| Formula | Symmetry | System | Functional | Absolute Seebeck coefficient S(T = 900 K) at doping level N = 1e+18 cm⁻³ [μV/K] | Absolute Seebeck coefficient S(T = 900 K) at doping level N = 1e+19 cm⁻³ [μV/K] | Absolute Seebeck coefficient S(T = 900 K) at doping level N = 1e+20 cm⁻³ [μV/K] | Absolute Seebeck coefficient S(T = 900 K) at doping level N = 1e+21 cm⁻³ [μV/K] |
|---|---|---|---|---|---|---|---|
| Be(OH)2 | P212121 | holes | HSE06 with spin–orbit coupling | 893 | 694 | 497 | 303 |